Simulation summary

| Compound | Space group | Case | Theory | Remark | Surface energy σ [J/m²] |
|---|---|---|---|---|---|
| Cs2AgBiCl6 double perovskite | Fm-3m | (111) surface, another cut | vdW-DF3-opt2 | may be polar | 0.40 |
| Pd3Pb2Te2 | #59 | (001) facet | r²SCAN | - | 0.14 |